When Ca4Hf3SnO12 [P-1] is calculated with DFT-LDA, the average distance d_avg from Hf to the 6 nearest atoms is 2.055 Å.

When HfGeZrTiO8 [P2] is calculated with DFT (PBE), the average distance d_avg from Hf to the 6 nearest atoms is 2.080 Å and the average distance d_avg from Ge to the 6 nearest atoms is 1.944 Å.

We ran DFT (PBEsol) on orthorhombic HfTiV2O8 [Immm] and found that its average distance d_avg from Hf to the 6 nearest atoms is 2.051 Å.

We ran DFT-LDA on Hf2CN [C2/m] and found that its average distance d_avg from Hf to the 6 nearest atoms is 2.263 Å.

When Ca2HfZrS6 [Pmc21] is calculated with DFT (PBEsol), the average distance d_avg from Hf to the 6 nearest atoms is 2.531 Å.

We ran DFT (PBEsol) on monoclinic BaSrHfZrO6 [Cm] and found that its average distance d_avg from Hf to the 6 nearest atoms is 2.074 Å and its average distance d_avg from Zr to the 6 nearest atoms is 2.094 Å.

We ran DFT (PBEsol) on Hf2TiVO8 [P-1] and found that its average distance d_avg from Hf to the 6 nearest atoms is 2.066 Å.

When monoclinic Hf4AlNbC6 [C2] is calculated with DFT (PBE), the average distance d_avg from Hf to the 6 nearest atoms is 2.296 Å and the average distance d_avg from Al to the 6 nearest atoms is 2.279 Å.

We ran DFT (PBE) on orthorhombic W2HfTiO8 [Cmm2] and found that its average distance d_avg from Hf to the 6 nearest atoms is 2.138 Å.